Calculated properties

- hydroxylated monoclinic HfO2 (-111) facet with 2.3 terminal OH and 2.3 μ-OH groups per nm², surface Hf atom (bonded to 6 O and H, and to C of the adsorbate; 1.6 Å below the adsorbate-free surface's top heavy atom) beside intact adsorbed ZnEt2, coverage 0.76 per nm²: r²SCAN ΔSCF on r²SCAN+rVV10 geometries (remark: its lab check passed, but had no case like this; its calibration, in a metal, may not carry over; less sure for a transition metal in a compound) core-level Hf 4f7/2 binding energy (from the vacuum level of the adsorbate-free surface, calibrated to one measured line) 21.40 eV